DFT results

r2SCAN+rVV10 gives Pt3AuBi8 (R-3) an occupation n_6p per Bi atom of 3.2 and a mean energy of the filled bismuth 6p states measured from the Fermi level of -3.15 eV.

r²SCAN gives La3Cu2Zn2P4 (P-3m1) an occupation n_5d per La atom of 2.3, a mean energy of the filled lanthanum 5d states measured from the Fermi level of -2.68 eV, an occupation n_4f per La atom of 0.2, a mean energy of the filled lanthanum 4f states measured from the Fermi level of -2.52 eV, an occupation n_3d per Cu atom of 9.7 and a mean energy of the filled copper 3d states measured from the Fermi level of -3.72 eV.

r2SCAN+rVV10 predicts that Ba2Ag (Pnma) has an occupation n_5p per Ba atom of 6.0, a mean energy of the filled barium 5p states measured from the Fermi level of -14.57 eV, an occupation n_4d per Ag atom of 9.9 and a mean energy of the filled silver 4d states measured from the Fermi level of -5.06 eV.

r²SCAN gives RbNaHg4 (P6/mmm) an occupation n_4p per Rb atom of 6.0, a mean energy of the filled rubidium 4p states measured from the Fermi level of -12.53 eV, an occupation n_5d per Hg atom of 10 and a mean energy of the filled mercury 5d states measured from the Fermi level of -7.50 eV.

r2SCAN+rVV10 predicts that Li2CeI8 (C2/m) has an occupation n_5d per Ce atom of 2.1, an occupation n_4f per Ce atom of 1.1, an occupied Ce 4f band centre relative to the VBM of -0.83 eV, an occupation n_5p per I atom of 5.2 and an occupied I 5p band centre relative to the VBM of -1.50 eV.

r²SCAN gives NaBa3Ir2O9 (P63/mmc) an occupation n_5p per Ba atom of 5.9, an occupied Ba 5p band centre relative to the VBM of -11.97 eV, an occupation n_5d per Ir atom of 6.2, an occupied Ir 5d band centre relative to the VBM of -5.21 eV, an occupation n_2p per O atom of 5.0 and an occupied O 2p band centre relative to the VBM of -3.37 eV.

r2SCAN+rVV10 gives Rb2CeAg2S4 (C2/m) an occupation n_4p per Rb atom of 6.0, an occupied Rb 4p band centre relative to the VBM of -10.84 eV, an occupation n_4d per Ag atom of 9.8, an occupied Ag 4d band centre relative to the VBM of -3.68 eV, an occupation n_5d per Ce atom of 2.2 and an occupation n_4f per Ce atom of 1.0.

r2SCAN+rVV10 predicts that BaMnSn2Se4 (Cmcm) has an occupation n_5p per Ba atom of 6.0, an occupied Ba 5p band centre relative to the VBM of -13.99 eV, an occupation n_3d per Mn atom of 5.4, an occupied Mn 3d band centre relative to the VBM of -3.90 eV, an occupation n_5s per Sn atom of 1.9 and an occupied Sn 5s band centre relative to the VBM of -6.24 eV.